r2SCAN+rVV10 predicts that a single Sb adatom on bare TiC(100) has a distance to the nearest C atom (at its lowest site) of 2.34 Å, a height above the clean surface's outermost atom (at its lowest site) of 1.96 Å, a Bader charge (at its lowest site) of 0.27 e and a magnitude of its Hirshfeld spin moment (at its lowest site) of 0.00 μB.